DFT results

When MoO2Cl2* dissociation to MoO2Cl* + Cl* on Si/Mo(110) with 10.7 Si atoms/nm² (in-plane cell area 1.12 nm²) is calculated with harmonic transition-state theory on RPBE//rev-vdW-DF2 (remark: may be too fast, as any rise to the separated fragments isn't counted), the log10 of the reaction probability per collision from the gas (300 °C) is -0.1.
When the reaction Rh(C2H4)2(Cp)* → Rh(C2H4)(Cp)* + C2H4* on Rh(111) precovered with 1.3 (Cp) per nm² (1.57 nm² cell) is calculated with harmonic transition-state theory on rev-vdW-DF2 (remark: this method missed its lab check on clean surfaces' barriers; any barrier to entering the layer is left out; may be too fast, as any rise to the separated fragments isn't counted), the log10 of the reaction probability per collision from the gas (300 °C, if the layer doesn't block it) is -1.8.
When the reaction AlH(CH3)2* → Al(CH3)2* + H* on Al-terminated θ-CuAl2(001) precovered with 6.8 CH3 per nm² (1.46 nm² cell) is calculated with harmonic transition-state theory on optB88-vdW//rev-vdW-DF2 (remark: the same calculation in rev-vdW-DF2 missed its lab check on clean surfaces' barriers; the barrier may be too high, as the path starts above the reactants' lowest state; the surface itself rearranges; the layer rearranges into a higher form than its reference, and a lower one may exist), the log10 of the reaction probability per collision from the gas (300 °C, if the layer doesn't block it) is -4.6.
When the reaction Ru(acac)2(CO)2* → Ru(CH3C(O)CHC(CH2)O)(acac)(CO)2* + H* on Ru(0001) precovered with 12.6 Si per nm² (1.59 nm² cell, acac: acetylacetonate) is calculated with harmonic transition-state theory on RPBE//rev-vdW-DF2 (remark: the layer has a lower arrangement that the search missed; the barrier may be far too high, as the path may not begin at the reactant's lowest pose; the surface itself rearranges; the layer rearranges into a lower form than its reference; the search may have missed a lower arrangement of the layer; only an estimate, as no saddle converged; may be too fast, as any rise to the separated fragments isn't counted), the log10 of the reaction probability per collision from the gas (300 °C) is -26.5.
When MoO2Cl2(ads) → MoOCl2(ads) + O(ads) on tetragonal MoSi2(112) (Si termination, Si precoverage 16.9 nm⁻²) (in-plane cell area 1.24 nm²) is calculated with harmonic transition-state theory on RPBE//rev-vdW-DF2 (remark: the layer has a lower arrangement that the search missed; the saddle has no imaginary mode on a rigid slab; the surface itself rearranges; counts from the reactant's rearranged layer; the top may be too high, as its layer is in a higher form than the reactant's; the saddle is mainly another motion than the bond's breaking; may be too fast, as any rise to the separated fragments isn't counted; further bonds break past the saddle), the log10 of the reaction probability per collision from the gas (300 °C) is -2.6.
When the reaction AlFI2* → AlFI* + I* on Al/Co-terminated CoAl(110) is calculated with harmonic transition-state theory on r2SCAN+rVV10//rev-vdW-DF2 (remark: the same calculation in rev-vdW-DF2 missed its lab check on barriers; the slab's lower magnetic state isn't used), the log10 of the reaction probability per collision from the gas (300 °C) is 0.0.
When I transfer to the surface, SiI3OC(CH3)(CHC(CH3)(O))* → SiI2OC(CH3)(CHC(CH3)(O))* + I*, on Co/Si-terminated CoSi(100) is calculated with harmonic transition-state theory on r2SCAN+rVV10//rev-vdW-DF2 (remark: the same calculation in rev-vdW-DF2 missed its lab check on barriers; the slab's lower magnetic state isn't used), the log10 of the reaction probability per collision from the gas (300 °C) is 0.0.
We ran harmonic transition-state theory on RPBE//rev-vdW-DF2 on the reaction Ni(CO)4* → Ni(CO)3* + CO* on Al/Ni-terminated NiAl(110) precovered with 4.3 C2H5 per nm² (in-plane cell area 0.94 nm²) (remark: the layer rearranges into a higher form than its reference, and a lower one may exist; may be too fast, as any rise to the separated fragments isn't counted) and found that its log10 of the reaction probability per collision from the gas (300 °C, if the layer doesn't block it) is -32.1.
We ran harmonic transition-state theory on r2SCAN+rVV10//rev-vdW-DF2 on CH3CH2OH* dissociation to CH2CH2OH* + H* on F/Ir(111) with 11.6 F atoms/nm² (in-plane cell area 1.03 nm²) (remark: the same calculation in rev-vdW-DF2 missed its lab check on clean surfaces' barriers; any barrier to entering the layer is left out) and found that its log10 of the reaction probability per collision from the gas (300 °C, if the layer doesn't block it) is 0.0.